According to r2SCAN+rVV10, Ba2Sn2Bi [Cmmm] has a formation energy of -0.84 eV/atom.
At the DFT-r2SCAN level, Sc3S2 [R-3m] shows a formation energy of -1.69 eV/atom.
At the r2SCAN+rVV10 level, HoTi₆Sn₄ [R3̄m] shows a formation energy of -0.53 eV/atom.
According to DFT-HSE06, LaSc3Te6 [C2] has a formation energy of -1.47 eV/atom.
At the DFT-r2SCAN level, CaPr₂Sn₂ [P4/mbm] shows a formation energy of -0.84 eV/atom.
According to r2SCAN+rVV10, Mg₂SnSiP₄ [I4̄] has a formation energy of -0.46 eV/atom.
According to r2SCAN+rVV10, As2TeSe2 [R-3m] has a formation energy of -0.02 eV/atom.
At the DFT-r2SCAN level, LuPtIn [P-62m] shows a formation energy of -1.09 eV/atom.
At the r2SCAN+rVV10 level, LaVGe₃ [P6₃/mmc] shows a formation energy of -0.67 eV/atom.
According to r2SCAN+U, MnPtSeO₆ [P3̄1c] has a formation energy of -1.07 eV/atom.
At the DFT-HSE06 level, MgGe(BO₃)₂ [R3̄] shows a formation energy of -2.36 eV/atom.
According to DFT-r2SCAN, Zn₃CrN₄ [Pmn2₁] has a formation energy of -0.27 eV/atom.